{"compound": "ScTaO4", "space_group": "Cmmm, orthorhombic", "system": "uniaxially strained by +2% along [010]", "method": "DFT-PBEsol", "⟨ε∞⟩": 5.307, "directionally averaged long-wavelength refractive index": 2.304}
{"compound": "Li2HgSnS2Se2", "space_group": "Fmm2, orthorhombic", "method": "DFT-PBEsol", "remark": "doubtful", "⟨ε∞⟩": 6.809, "directionally averaged long-wavelength refractive index": 2.609}
{"compound": "Y2O2Te", "space_group": "I4/mmm, tetragonal", "system": "biaxial ε∥ = +2%, (110) plane", "method": "EV93", "⟨ε∞⟩": 6.928, "directionally averaged long-wavelength refractive index": 2.632}
{"compound": "CsNa2BiSe4", "space_group": "I-42m", "method": "DFT-PBEsol", "remark": "doubtful", "⟨ε∞⟩": 5.928, "directionally averaged long-wavelength refractive index": 2.435}
{"compound": "Sr2TeCl2", "space_group": "P-3m1", "method": "HLE16", "⟨ε∞⟩": 3.369, "directionally averaged long-wavelength refractive index": 1.836, "refractive index difference ne − no": -0.084}
{"compound": "MgZn5Te6", "space_group": "P3m1, trigonal", "method": "DFT-PBEsol", "remark": "doubtful", "⟨ε∞⟩": 8.498, "directionally averaged long-wavelength refractive index": 2.915}
{"compound": "MgIn2CdCl6", "space_group": "R3, rhombohedral", "method": "HLE16", "⟨ε∞⟩": 3.189, "directionally averaged long-wavelength refractive index": 1.786}
{"compound": "BaZn2O3", "space_group": "Immm", "method": "HLE16", "⟨ε∞⟩": 3.763, "directionally averaged long-wavelength refractive index": 1.940}